1. TbCo₉Si₂ (I4₁/amd): r2SCAN states at the Fermi level 0.72 per eV per atom
2. Pd₂AgAl₃ (P4/mmm): r2SCAN states at the Fermi level 0.24 per eV per atom
3. Au4GaSn (C2/m): r2SCAN states at the Fermi level 0.38 per eV per atom
4. CaTiPt (P4/nmm): r2SCAN states at the Fermi level 0.81 per eV per atom
5. SrZnGe (P63/mmc): r2SCAN states at the Fermi level 0.14 per eV per atom
6. Ca3Pd2Zn2 (Pbcm): r2SCAN states at the Fermi level 0.47 per eV per atom
7. Sr2Zn2SnSi (P-6m2): r2SCAN states at the Fermi level 0.23 per eV per atom
8. DyZn2 (Imma): r2SCAN states at the Fermi level 0.54 per eV per atom
9. MgNi (P6₃/mmc): r2SCAN states at the Fermi level 0.64 per eV per atom
10. Hf₂Mn₃Ni (R3̄m): r2SCAN states at the Fermi level 0.66 per eV per atom
11. Li₄AlRhO₆ (C2): r2SCAN states at the Fermi level 0.19 per eV per atom
12. La2TaIr3 (R-3m): r2SCAN states at the Fermi level 0.55 per eV per atom
13. Mn3GaN (Pm-3m): r2SCAN states at the Fermi level 0.52 per eV per atom
14. CaCu5-type ThIr₅: r2SCAN states at the Fermi level 0.99 per eV per atom
15. Sc2FeAl8 (P4/mmm): r2SCAN states at the Fermi level 0.30 per eV per atom
16. Hf₃Fe₈Al (R3m): r2SCAN states at the Fermi level 0.41 per eV per atom
17. CsUTiSe5 (Pmma): r2SCAN+rVV10 states at the Fermi level 0.36 per eV per atom
18. V₃Ni₂Ir₃ (Immm): r2SCAN states at the Fermi level 0.85 per eV per atom
19. Fe₃Ga (I4/mmm): r2SCAN states at the Fermi level 0.51 per eV per atom
20. ZrTa₂Ru₃ (P4/mmm): r2SCAN states at the Fermi level 0.65 per eV per atom
21. Sc₃MnFe₈ (R3m): r2SCAN states at the Fermi level 1.04 per eV per atom
22. HgIn₂Te₂ (P2₁/m): r2SCAN+rVV10 states at the Fermi level 0.35 per eV per atom
23. Y₂NiAu₃Ga₄ (P4̄m2): r2SCAN states at the Fermi level 0.50 per eV per atom
24. Ba₈Cu₈O₁₉ (P1): r2SCAN states at the Fermi level 0.16 per eV per atom
25. SrCu₂Zn₂ (C2/c): r2SCAN states at the Fermi level 0.42 per eV per atom
26. Cr₄GaC₂As (P6̄m2): r2SCAN states at the Fermi level 0.39 per eV per atom
27. SrCaRh₂Ge₂ (P4mm): r2SCAN states at the Fermi level 0.62 per eV per atom
28. Ca₂MnRh₂ (Immm): r2SCAN states at the Fermi level 0.41 per eV per atom
29. SrAg₃Si (P4/nmm): r2SCAN states at the Fermi level 0.48 per eV per atom
30. Sc5P4Se (I4/m): r2SCAN states at the Fermi level 0.20 per eV per atom
31. Zr₄TiAg (P4/mmm): r2SCAN states at the Fermi level 1.00 per eV per atom
32. ScPd₂In₂ (R3̄m): r2SCAN states at the Fermi level 0.32 per eV per atom